{"compound": "Zn3BeTe4", "space_group": "I-42m", "system": "(001) surface, ending in half a plane of Zn over 2 Te", "method": "r²SCAN+rVV10", "empty surface states below conduction bottom [eV]": 0.32, "tensile surface stress averaged over directions [N/m]": -0.2}